First-principles data

1. ZrIr$_2$SSe$_5$ [Cm, monoclinic], at 1.5 GPa: r2SCAN+rVV10 maximum first-shell bond length around selenium 2.672 Å, volumetric strain -3.756 %